YAg<sub>2</sub>Zn<sub>5</sub> [Immm]; DFT-r2SCAN; mean Bader basin volume (Y): 16.8 Å³; mean Bader basin volume (Ag): 21.7 Å³; mean Bader basin volume (Zn): 16.2 Å³
Hf3Mo2Au [P4/mmm]; DFT-r2SCAN; mean Bader basin volume (Hf): 14.7 Å³; mean Bader basin volume (Mo): 21.5 Å³; mean Bader basin volume (Au): 24.2 Å³